Calculated properties

La5GeSe4 (I4/m), neutral antisite Ge on the Se sublattice (Ge_Se), 30-atom cell by r²SCAN+SOC → density of states within about 0.4 eV of the Fermi level 0.417 states/eV per atom
Nb2PtAl3 (P63/mmc) by DFT (r2SCAN) → volume 15.6 Å³/atom